DFT results

An O atom (neighbours Ga at 1.90 Å (which has 3 O), Ga at 1.94 Å (5 O), Ga at 1.97 Å (4 O); 1.97 Å from the defect) at an O vacancy (charge +1; the missing O was bonded to 2 Ga and 1 Zn; nearest metals Ga at 1.1 Å, Zn at 2.1 Å, Ga at 2.8 Å, Ga at 3.0 Å and Ga at 3.2 Å) in amorphous InGaZnO$_4$ was studied in LAK on r²SCAN geometries (remark: not checked against measurements; a learned potential made the glass; this form is never the stable one in HSE06), where its ¹⁷O a$_{iso}$ equals -59.5 MHz, its principal ¹⁷O hyperfine coupling constant of smallest magnitude equals -45.9 MHz, its ¹⁷O hyperfine tensor eigenvalue of second-largest magnitude equals -46.3 MHz and its principal ¹⁷O hyperfine coupling constant of largest magnitude equals -86.2 MHz.